DFT results

GGA-PBEsol gives the band of the C-H stretch of CH2 bonded to C and N (the higher in wavenumber of 2 such; 2 modes per cell) at the reacting site after the step Si-H* + Hf(NEtMe)4 → Si-Hf(NEtMe)3* + HNEtMe on Si(100)-(2×1):H with one H bonded to each Si of every dimer (1.2 nm² cell) (remark: not checked against measurements; the product may have lower forms) an out-of-plane IR intensity per cell of 1.0 km/mol.